- W₂TiMoS₈ (tungsten titanium molybdenum sulfide) in P3m1, neutral S vacancy (V_S) (site 6 of 8), 48-atom supercell, elemental reference states: r2SCAN+D3(BJ)+SOC (remark: doubtful: it includes the strain energy of another functional's geometry) defect formation enthalpy ΔH_f 3.70 eV
- intermetallic CrCo₂Zn₂ in I4/mmm, neutral H in an interstitial position (Hᵢ), 25-atom supercell, elemental reference states: vdW-DF-cx (remark: doubtful: it includes the strain energy of another functional's geometry) defect formation enthalpy ΔH_f 0.06 eV
- intermetallic Zr₂NbPd in P4/mmm, neutral Nb on the Pd site (Nb_Pd), 32-atom supercell, elemental reference states: PET-OMAD-S (machine-learned potential) defect formation enthalpy ΔH_f 2.01 eV
- intermetallic Pd₆NiAg in P4/mmm, neutral Ag on the Pd site (Ag_Pd) (next to 4 Ag and 8 Pd), 32-atom supercell, elemental reference states: SevenNet-0 (machine-learned potential) defect formation enthalpy ΔH_f -0.08 eV